Simulation summary

GW (G0W0 from HSE06) run on monoclinic Cu2HgSnTe2S2 (space group C2, No. 5) finished: QP weight at the VBM = 0.72, Z_CBM = 0.76